First-principles data

As measured, Ag (Fm-3m) has a mean surface energy of 1.14 J/m² (crystal-vapour). When a (111) slab of face-centered cubic Ag (12.0 Å film) is calculated with PBEsol (remark: doubtful: it includes the strain energy of another functional's geometry), the surface energy is 0.99 J/m2.
When the (11-20) surface of MgCdZn2O4 (space group P3m1) (8.4 Å film) is calculated with PBE, the surface energy is 0.80 J/m2.